Calculations on the (103) surface of defect chalcopyrite ZnGa2Te4 in I-4 with r2SCAN+rVV10 yield a surface energy of 0.53 J/m2.
With r²SCAN, we obtain for the (0001) surface of Rh3BSb in P63/m a surface energy of 1.37 J/m2.
Calculations on the (01-1) surface of RuNb8Mo3O32 in P1 with r²SCAN yield a surface energy of 0.78 J/m2.
Calculations on the Cu2ZnGeTe2S2 (111) surface in C2, no. 5 with r2SCAN+rVV10 (remark: may be polar) yield a surface energy of 0.57 J/m2.
Calculations on the (120) surface of beta-BiFeO3 in Pnma with r2SCAN+U yield a surface energy of 0.75 J/m2.
Calculations on the (21-1) surface of Ba2V3O9 in P21 with r²SCAN (remark: may be polar) yield a surface energy of 0.64 J/m2.
Calculations on the Zr5S2 (110) surface in C2/c, no. 15 with r2SCAN+rVV10 yield a surface energy of 1.77 J/m2.
With r2SCAN+rVV10, we obtain for the Ag2Al2TeSe3 (101) surface in C2, no. 5 a surface energy of 0.54 J/m2.
With r²SCAN, we obtain for the Ba9In4 (310) surface in I4/m, no. 87 a surface energy of 0.42 J/m2.
With r²SCAN, we obtain for the Zr3GaC2 (10-10) surface in P6_3/mmc, no. 194 a surface energy of 1.87 J/m2.
With r2SCAN+U, we obtain for the Li2Zn5Si5O16 (1-10) surface in P1, no. 1 (remark: may be polar) a surface energy of 1.06 J/m2.
With r2SCAN+rVV10, we obtain for the (001) surface of BiSb7F40 in P-1 a surface energy of 0.14 J/m2.
With r²SCAN, we obtain for the Ag2BeGeSe4 (103) surface in I-4, no. 82 a surface energy of 0.44 J/m2.
Calculations on the (110) surface of Ba4Ag4Si2Te9 in Pbam with r²SCAN yield a surface energy of 0.39 J/m2.
With r²SCAN, we obtain for the NbSn (20-21) surface in P6_3/mmc, no. 194 (remark: perhaps lowered by a distortion) a surface energy of 0.74 J/m2.
Calculations on the (10-11) surface of Zr2PtAl3 in P63/mmc with r²SCAN yield a surface energy of 1.94 J/m2.